GaNbO4 (space group I41md), neutral Nb-on-Ga antisite, 36-atom cell, from the pure elements
functional: rSCAN
remark: doubtful: it includes the strain energy of another functional's geometry
ΔEf: -1.49 eV

Ga7As5Sb2 (space group P1, no. 1), neutral Ga-on-As antisite defect (site 3 of 5), 28-atom simulation cell, with respect to the elemental phases
functional: HSE06
remark: doubtful: it includes the strain energy of another functional's geometry
ΔEf: 2.23 eV